α-HIO3
functional: HSE06 hybrid DFT
computed band gap Eg: 4.46 eV

KSrBr3 [R-3], (10-14) slab
functional: r²SCAN+rVV10
surface formation energy: 0.24 J/m2

HfCuGeAs [P4/nmm], (102) surface
functional: r2SCAN meta-GGA
surface formation energy: 1.23 J/m2

GeI2Cl2 [C2/c]
functional: r²SCAN+rVV10
net spin moment: 0.00 μB/atom

CeCr2Si2C [P4/mmm], (101) slab
functional: r2SCAN meta-GGA
work function: 4.32 eV

Y3SiTe2 [Immm]
functional: r²SCAN+rVV10
compression modulus: 67 GPa

YZr5N6 [C2/m]
functional: r2SCAN meta-GGA
formation energy: -1.94 eV per atom

Mg2SiO4 [Fd-3m], (211) surface
functional: r2SCAN meta-GGA
surface formation energy: 1.75 J/m2

FeSi-type OsSi [P2_13]
functional: r2SCAN meta-GGA
G-modulus: 88.1 GPa
Young modulus: 234 GPa

Ti2Fe4Al3 [P-3m1]
functional: r2SCAN meta-GGA
volume per atom: 12.6 Å3/atom

Ba2CaWO6 [I4/m], (101) slab
functional: r2SCAN meta-GGA
surface formation energy: 1.17 J/m2

Mg5Te4S [Immm]
functional: HSE06 hybrid DFT
computed Eg (direct): 0.94 eV

ScTi2N3 [P-3m1]
functional: r2SCAN meta-GGA
G-modulus: 190 GPa
Young modulus: 461 GPa

LiCuTe [F-43m]
functional: r2SCAN meta-GGA
compression modulus: 49 GPa

LiBi4Nb3O14 [C2/c]
functional: r2SCAN meta-GGA
density: 7.44 g cm⁻³
energy above the convex hull of competing phases: -8 meV per atom
E_coh per atom: 5.37 eV per atom

SeOF2 [Pca2_1]
functional: derived from diffusion Monte Carlo on cohesion (with LDA's fixed nodes) and from the RPA on formation and cohesion (on r²SCAN's orbitals)
amount by which the random phase approximation underestimates the cohesive energy: 0.14 eV per atom